First-principles data

Crystal & Symmetry & Theory & Computed absorption edge offset above E$_g$ [eV] & Absorption threshold for vertical transitions at α = 10 μm⁻¹ [eV] & Optical absorption coefficient for vertical transitions at a wavelength of 589 nm [per μm] & Theoretical maximum power conversion efficiency of a 0.5 μm thick solar cell from direct absorption [%] \\
\hline
Ga6GeTe10 & C2 & r2SCAN+rVV10 shifted to the HSE06 gap & 0.29 & 2.37 & 6.2 & 23.7 \\
rhombohedral PuSc$_3$Na$_4$S$_8$ & R$\bar{3}$m & r2SCAN shifted to the HSE06 gap & 0.10 & 2.77 & 2.1 & 22.0 \\